Simulation summary

C<sub>16</sub>H<sub>11</sub>MnMoO<sub>9</sub>S<sub>2</sub> (P-1) by r²SCAN+rVV10 → mean atomic volume 12 A^3/atom
Ba<sub>6</sub>Pt<sub>2</sub>P (C2/m) by r²SCAN+rVV10 → intensity reflection coefficient at 450 nm 19 %, intensity reflection coefficient at 550 nm 26 %, intensity reflection coefficient at 633 nm 32 %, intensity reflection coefficient at 650 nm 33 %
YZr<sub>2</sub>Rh (P4mm) by DFT (r2SCAN) → σ<sub>abs</sub>/V for a small spherical nanoparticle in water at λ = 400–700 nm 17 μm²/μm³, σ<sub>abs</sub>/V for a small spherical nanoparticle in water at λ = 700–1350 nm 4.3 μm²/μm³
Sc3Sn (P63/mmc) by DFT (r2SCAN) → wavelength of the dip in R(λ) 740 nm, reflectivity at the dip wavelength 46 %